Computed values

With r2SCAN+rVV10, we obtain for one adsorbed Fe atom on an Cu(111) substrate (remark: this method missed its lab check on barriers) a minimum activation energy for surface diffusion by hopping of 0.054 eV.